| crystal | case | functional | remark | quadrupole coupling C_Q of ⁶⁷Zn [MHz] |
|---|---|---|---|---|
| a-InGaZnO$_4$ | Zn atom (bonded to 4 O at 1.89 to 2.22 Å), defect-free, quenched sample 8 | r2SCAN with semicore states | such values missed their lab check; a learned potential made the glass | 38.2 |